First-principles data

Crystal & Space group & Theory & Shear modulus [GPa] & Young's modulus [GPa] & Poisson ratio & Density [g/cm³] & Hydrostatic bulk modulus [GPa] & Universal anisotropy index \\
\hline
NiMn$_2$O$_8$ & #147 & r2SCAN+U+rVV10 & 22.6 & 52.5 & 0.16 & 3.44 & 26.0 & 1.2 \\
CaNi2Al & P63/mmc & DFT (r2SCAN) & 33.8 & 87.3 & 0.29 & 4.25 & 65.2 & 1.3 \\
NaMnGe2O6 & C2/c & r2SCAN+U & 47.5 & 122 & 0.28 & 4.56 & 86.1 & 1.4 \\
Nb3TeBr4Cl3 & P3m1 & r2SCAN+rVV10 & 14.8 & 37.1 & 0.25 & 4.80 & 19.4 & 6.8 \\